Q: What does r²SCAN+U give for a neutral O vacancy in Zn2Co3O8 in P63mc?
A: The vacancy-induced change in total magnetic moment is 0.00 μB.

Q: What does r²SCAN give for the (110) Ta3Ru4Cu surface in #229?
A: The E_surf is 2.6 J m⁻².